Calculated properties

Q: What does r2SCAN give for tetragonal La$_5$ZnAl$_4$ [No. 123]?
A: The principal EFG component V$_{zz}$ at the Zn site is 0.89 ×10²¹ V/m², the asymmetry parameter of the electric field gradient at Zn is 0.00, the unsigned quadrupole coupling constant (QCC) of Zn is 2.62 MHz and the highest-frequency Zn NQR line is 0.787 MHz.

Q: What does r2SCAN give for monoclinic La$_2$C$_2$Bi [No. 15]?
A: The principal EFG component V$_{zz}$ at the Bi site is 4.25 ×10²¹ V/m², the asymmetry parameter of the electric field gradient at Bi is 0.28, the unsigned quadrupole coupling constant (QCC) of Bi is 43.4 MHz and the highest-frequency Bi NQR line is 7.18 MHz.

Task: estimate the r2SCAN result for monoclinic Ca$_3$Pt$_3$Ge [No. 12].
Answer: principal EFG component V$_{zz}$ at the Ge site 5.85 ×10²¹ V/m², asymmetry parameter of the electric field gradient at Ge 0.45, unsigned quadrupole coupling constant (QCC) of Ge 27.7 MHz and highest-frequency Ge NQR line 4.54 MHz

Q: What does r2SCAN give for orthorhombic Hf$_3$Co$_4$P$_4$ [No. 71]?
A: The principal EFG component V$_{zz}$ at the Co site is 1.87 ×10²¹ V/m², the asymmetry parameter of the electric field gradient at Co is 0.79, the unsigned quadrupole coupling constant (QCC) of Co is 19.0 MHz and the highest-frequency Co NQR line is 3.79 MHz.

Q: What does r²SCAN+U give for trigonal Cs$_3$LiPu$_2$Br$_9$ [No. 164]?
A: The principal EFG component V$_{zz}$ at the Li site is 0.01 ×10²¹ V/m².

Q: What does r2SCAN give for LiSb3O4I2 [Amm2]?
A: The principal EFG component V$_{zz}$ at the Li site is 0.24 ×10²¹ V/m², the asymmetry parameter of the electric field gradient at Li is 0.02, the unsigned quadrupole coupling constant (QCC) of Li is 0.230 MHz, the highest-frequency Li NQR line is 0.115 MHz, the principal EFG component V$_{zz}$ at the O site is -6.58 ×10²¹ V/m² and the asymmetry parameter of the electric field gradient at O is 0.29.

Task: estimate the r2SCAN result for orthorhombic ZrNi$_2$Pt [No. 63].
Answer: principal EFG component V$_{zz}$ at the Zr site -3.14 ×10²¹ V/m², asymmetry parameter of the electric field gradient at Zr 0.32, unsigned quadrupole coupling constant (QCC) of Zr 13.4 MHz, highest-frequency Zr NQR line 3.93 MHz, principal EFG component V$_{zz}$ at the Ni site 2.93 ×10²¹ V/m² and asymmetry parameter of the electric field gradient at Ni 0.73

Q: What does r²SCAN+rVV10 give for rhombohedral In$_8$SnBi$_6$ [No. 148]?
A: The principal EFG component V$_{zz}$ at the Sn site is 4.37 ×10²¹ V/m², the asymmetry parameter of the electric field gradient at Sn is 0.00, the principal EFG component V$_{zz}$ at the Bi site is 32.8 ×10²¹ V/m², the asymmetry parameter of the electric field gradient at Bi is 0.13, the unsigned quadrupole coupling constant (QCC) of Bi is 335 MHz and the highest-frequency Bi NQR line is 55.7 MHz.

Q: What does r2SCAN give for YbCdTiSbO7 [Imma]?
A: The principal EFG component V$_{zz}$ at the Cd site is -14.1 ×10²¹ V/m², the asymmetry parameter of the electric field gradient at Cd is 0.43, the principal EFG component V$_{zz}$ at the Ti site is -3.58 ×10²¹ V/m², the asymmetry parameter of the electric field gradient at Ti is 0.84, the unsigned quadrupole coupling constant (QCC) of Ti is 21.4 MHz and the highest-frequency Ti NQR line is 4.24 MHz.

Q: What does r²SCAN+U give for trigonal BaCeInBr$_6$ [No. 163]?
A: The principal EFG component V$_{zz}$ at the Ba site is 4.66 ×10²¹ V/m², the asymmetry parameter of the electric field gradient at Ba is 0.00, the unsigned quadrupole coupling constant (QCC) of Ba is 26.6 MHz, the highest-frequency Ba NQR line is 13.3 MHz, the principal EFG component V$_{zz}$ at the In site is 1.22 ×10²¹ V/m² and the asymmetry parameter of the electric field gradient at In is 0.00.

Task: estimate the r2SCAN result for tetragonal MnPd$_5$Au$_2$ [No. 139].
Answer: principal EFG component V$_{zz}$ at the Mn site -0.30 ×10²¹ V/m², asymmetry parameter of the electric field gradient at Mn 0.56, unsigned quadrupole coupling constant (QCC) of Mn 2.37 MHz and highest-frequency Mn NQR line 0.675 MHz

Task: estimate the r2SCAN result for hexagonal CaRh$_3$Sn$_2$ [No. 191].
Answer: principal EFG component V$_{zz}$ at the Sn site -16.4 ×10²¹ V/m² and asymmetry parameter of the electric field gradient at Sn 0.00

Q: What does r2SCAN give for tetragonal LaAu$_2$Ge$_2$ [No. 129]?
A: The principal EFG component V$_{zz}$ at the La site is 2.31 ×10²¹ V/m², the asymmetry parameter of the electric field gradient at La is 0.00, the unsigned quadrupole coupling constant (QCC) of La is 11.5 MHz and the highest-frequency La NQR line is 2.47 MHz.

Q: What does r2SCAN give for tetragonal NiAgIn$_4$ [No. 123]?
A: The principal EFG component V$_{zz}$ at the In site is -5.81 ×10²¹ V/m², the asymmetry parameter of the electric field gradient at In is 0.67, the unsigned quadrupole coupling constant (QCC) of In is 109 MHz and the highest-frequency In NQR line is 17.4 MHz.

Task: estimate the r2SCAN result for Mg3H5F [P2/m].
Answer: principal EFG component V$_{zz}$ at the F site -4.57 ×10²¹ V/m² and asymmetry parameter of the electric field gradient at F 0.49

Q: What does r2SCAN give for BaCa2YAu4 [R-3m]?
A: The principal EFG component V$_{zz}$ at the Ba site is -0.07 ×10²¹ V/m², the asymmetry parameter of the electric field gradient at Ba is 0.00, the unsigned quadrupole coupling constant (QCC) of Ba is 0.395 MHz, the highest-frequency Ba NQR line is 0.198 MHz, the principal EFG component V$_{zz}$ at the Ca site is 2.00 ×10²¹ V/m² and the asymmetry parameter of the electric field gradient at Ca is 0.00.